| Compound | Case | Method | Remark | Net spin moment (charge state 0) [μB] | Length of the O atom's shortest bond, to C (charge state 0) [Å] | Intrinsic atomic orbital (IAO) charge of the O atom (charge state 0) [e] |
|---|---|---|---|---|---|---|
| O at an interstitial site near the interface between (1-100)-oriented 4H-SiC and its SiO2 overlayer | 0.1 Å past interface 2 into the amorphous SiO2, for q = +2 bound to 1 C + 2 Si, for q = -2 bound to 2 Si | HSE06 | one site in one model | 0.00 | 1.365 | -0.64 |